DFT results

| compound | space group | functional | remark | result |
|---|---|---|---|---|
| monoclinic YScO3 | P2_1/m | AM05 | - | calculated minimum direct energy gap 4.239 eV |
| cubic Au3NbSe4 | P-43m | DFT-r2SCAN | - | CBM effective mass 0.22 m_e |
| tetragonal CuMgZnAlS4 | I-4 | DFT-PBEsol | - | directionally averaged hole effective mass (harmonic mean) 0.783 m_e; GH 28.59 GPa; E_Hill 76.37 GPa; highest Γ-point phonon frequency of the simulation cell 422.8 cm^-1; E_mix (ref. CuZn2AlS4 and CuMg2AlS4, both I-42m) 1.174 meV atom⁻¹; VRH Poisson's ratio 0.336 |
| cubic TiNiCuAl | F-43m | DFT-PBEsol | - | elastic stiffness coefficient c44 109.0 GPa; free-carrier plasma energy averaged over all directions 3.282 eV; ρ × λ (directional average) 15.75 10⁻¹⁶ Ω m²; VRH Poisson's ratio 0.320; isotropic aggregate VP 6.317 km s⁻¹; speed of sound (shear waves, polycrystal) 3.254 km s⁻¹ |
| orthorhombic TiIrPtNi | Pmmm | MACE-MPA-0 (machine-learned potential) | - | GH 137.2 GPa; E_Hill 348.8 GPa; VRH Poisson's ratio 0.271; isotropic aggregate VP 5.465 km s⁻¹; speed of sound (shear waves, polycrystal) 3.061 km s⁻¹; θD from elastic constants 420.8 K |
| orthorhombic Ti2VGe6 | C222 | DFT-PBEsol | - | cell volume per atom 15.0 A^3/atom |
| trigonal ScAuS2 | P3m1 | DFT-HSE06 | without LO-TO splitting | maximum zone-center phonon frequency (no LO-TO splitting) 383 cm^-1 |
| rhombohedral InAl3PSb3 | R3m | B3PW91 | - | calculated bandgap energy 1.34 eV |